Calculated properties

Crystal, Space group, System, Functional, Remark, Result
α-alumina, -, "defect pair of a lanthanum-on-aluminum substitution and hydrogen in an interstitial position, charge 0, spin 1/2, about C1 symmetry, nucleus: O with 3 Al at 1.86 to 1.92 Å, 1 H at 2.01 Å and 1 La at 2.49 Å, 2.01 Å from the atom with the most spin", HSE06, this charge is never the stable one, atomic p spin population ρp (PAW sphere) 0.062 electrons
non-crystalline In–Ga–Zn oxide with [In]:[Ga]:[Zn] = 3:2:1, -, "Ga atom (bonded to 4 O; 3.93 Å from the defect) at interstitial H (charge -1; as a hydroxyl; nearest metals Ga at 2.3 Å, Zn at 2.6 Å, In at 2.7 Å, Ga at 2.7 Å and Ga at 3.0 Å)", r²SCAN, "not checked against measurements; a learned potential made the glass; it may ionize in a larger cell; metals trap two of the electrons, and in HSE06 such forms are almost never as stable as charge +1; without the cell's charged background, about 0.2 eV higher per unit of positive charge; with the core hole its sign may differ", Ga 1s XPS binding energy shift (initial-state approximation) referenced to the mean of all Ga sites in the defect-free film 0.21 eV; initial-state ΔBE(Ga 1s) vs. the same atom without the defect 0.04 eV
La-doped rutile TiO2 with 1 La replacing Ti and 1 interstitial Li per 16 formula units, -, "lowest arrangement found, stress-free, space group P1, the ideal rutile cell's axes a ≤ b, single domain at 0 K and fixed strain", LDA, the same calculation in r2SCAN+rVV10 missed its lab check; the rutile cell is partly reconstructed; the rutile cell can't hold a distortion that may lower it; undoped rutile TiO2 comes out much too soft, min. principal dielectric constant (static) 93.5; principal static dielectric constant ε2 (ε1 ≤ ε2 ≤ ε3) 96.8; largest eigenvalue of the static dielectric tensor 196
4H-silicon carbide, -, "defect pair of a phosphorus-on-silicon substitution and nitrogen in an interstitial position, 4H polytype, charge +1, C1 symmetry", r²SCAN, -, N-C bond distance at the defect site 1.364 angstrom; mean separation of the defect's phosphorus atom from 3 neighbouring carbon atoms 1.773 angstrom; total spin magnetic moment 1 Bohr magnetons
"a-InGaZnO4 (low density, 5.24 g/cc)", -, "O atom (neighbours Ga at 1.89 Å (which has 4 O), In at 2.06 Å (4 O), In at 2.22 Å (6 O)), defect-free, quenched sample 1, 1 eV broadening, energy scale calibrated to ZnO's measured peak", LAK with a full core hole on r2SCAN geometries, such values missed their lab check; a learned potential made the glass, O K-edge onset energy (σ = 0.25 Mb) 531.15 eV; centroid energy of the O K-edge absorption spectrum between 528 and 548 eV 538.42 eV; O K-edge XAS peak position (1st of 2 peaks) 533.6 eV; energy of the 2nd of 2 peaks in the O K-edge XANES 540.8 eV
Ga-Zn-O in the amorphous phase (Ga:Zn at. ratio 5:1), -, "Ga atom (bonded to 5 O; 3.93 Å from the defect) at an O vacancy (charge +2; the missing O was bonded to 3 Ga; nearest metals Ga at 1.8 Å, Ga at 1.9 Å, Ga at 2.6 Å, Ga at 3.2 Å and Ga at 3.3 Å)", HSE06 on r2SCAN geometries, such values missed their lab check; a learned potential made the glass; includes a lasting rearrangement of the glass, nuclear quadrupole coupling constant C_Q of ⁷¹Ga -18.0 MHz
one additional Br atom incorporated in an amorphous TaN matrix, -, "in one cell, at the most stable site, with nearby atoms Ta 2.55, N 2.81, N 2.84, N 2.86, Ta 2.86, Ta 2.92, Ta 3.00, Ta 3.06, Ta 3.14 Å away, without zero-point energy", PBEsol on rescaled r2SCAN geometries, not checked against measurements; a learned potential made the glass, "solution energy Es per dissolved atom at the energetically preferred site, from Br2 gas -0.35 eV"
individual Mg atom on an uncovered TiC(100) substrate, -, -, r2SCAN+rVV10, this method missed its lab check on metal adatoms, adsorption energy relative to the free atom (negative = bound) -1.178 eV
Co diffusion along the coincidence interface of Cu(111) with Al-terminated wurtzite AlN(0001), -, "matched at 13:9 surface cells, rotated by 13.9°, AlN strained by -2.2% and -2.2%", r²SCAN, this method missed its lab check; an idealized interface, "energy of substitutional Co relative to the lowest-energy Co configuration there 0.00 eV; relative energy of the substitutional Co–vacancy pair on Cu sites, referenced to the most stable Co state there 1.04 eV; relative energy of the Co interstitial or interstitialcy, referenced to the most stable Co state there 2.11 eV"
one adsorbed C atom on an V(110) substrate, -, -, PBEsol, "not checked against measurements; one such structure, met by chance", "adsorption energy from the isolated gas-phase atom, surface-incorporated or rearranged configuration -9.201 eV"
P63mc GaN containing 1.2×10²¹ cm⁻³ of Ti_Ga substitutional defects (2.78% of Ga sites), -, "periodic array of neutral dopants, at the undoped r2SCAN lattice, site symmetry m, no spin-orbit coupling", r²SCAN, "not checked against measurements; another form is close in energy, and other methods may prefer it; dopant states pin the Fermi level, so the carrier count is an estimate", "band centre of the lowest spin-majority Ti d band within the conduction band, measured from the valence band maximum 2.93 eV; bottom of the lowest majority-spin Ti d level in the conduction band, above the valence band edge 2.88 eV; upper edge of the lowest majority-spin Ti d band in the conduction band, above the VBM 2.99 eV; occupancy of the lowest majority-spin Ti d level in the conduction band 88 %; percentage of the lowest majority-spin Ti d level in the conduction band residing on Ti 83 %"
Ge4SeS3, #2, "sodium in an interstitial position, an ordered alloy", r2SCAN+rVV10, the guest may have taken a host atom's site; this charge state isn't settled, "Q_Bader(Na), q = -1 0.84 e"